According to DFT (r2SCAN), O7Ti2Tl2 [P2_1/m, no. 11] has a magnetic moment of 0.00 μB/atom.
At the hybrid DFT (HSE06) level, Sc(OCN)(OH)2 [Cc, no. 9] shows a magnetic moment of 0.00 μB/atom.
According to r2SCAN+rVV10, Cl8HfZr [I-4m2, no. 119] has a magnetic moment of 0.00 μB/atom.
According to DFT (r2SCAN), Au2Er2Sn [P4_2/mnm, no. 136] (remark: 4f moments left out) has a magnetic moment of 0.00 μB/atom.
At the DFT (r2SCAN) level, Laves phase Ir3Mg2Si shows a magnetic moment of 0.00 μB/atom.
According to r2SCAN+rVV10, IrSi2 [Fm-3m] has a magnetic moment of 0.00 μB/atom.
According to DFT (r2SCAN), MgGa2GeN4 [R-3] has a magnetic moment of 0.00 μB/atom.
According to r2SCAN+rVV10, Ga2LiNaTe4 [I-4, no. 82] has a magnetic moment of 0.00 μB/atom.
At the DFT (r2SCAN) level, O2RbTl [I-42d, no. 122] shows a magnetic moment of 0.00 μB/atom.
According to DFT (r2SCAN), Sr3Ti3O8 [Pmma] (remark: the magnetic order is undecided) has a magnetic moment of 0.03 μB/atom.
At the r2SCAN+U level, CoHg2MoO6 [P1, no. 1] shows a magnetic moment of 0.00 μB/atom.
According to DFT (r2SCAN), corundum-type Ir2O3 has a magnetic moment of 0.00 μB/atom.
According to DFT (r2SCAN), CsAg3S2 [P-3m1] has a magnetic moment of 0.00 μB/atom.
At the hybrid DFT (HSE06) level, Lu6Hf2V5Re3B32 [Pm] (remark: the magnetic order is undecided) shows a magnetic moment of 0.00 μB/atom.
At the DFT (r2SCAN) level, CrMg4S5 [C2/m, no. 12] shows a magnetic moment of 0.00 μB/atom.
At the r2SCAN+rVV10 level, As4Ga2MgSi [P222_1, no. 17] shows a magnetic moment of 0.00 μB/atom.